DFT results

| formula | symmetry | theory | result |
|---|---|---|---|
| Nb3Zn | Pm-3m | r2SCAN | average Bader charge of Nb 0.25 e; average Bader charge of Zn -0.76 e |
| IrTl₂I₂Br₄ | #12 | r2SCAN+rVV10 | formation energy -0.53 eV/atom |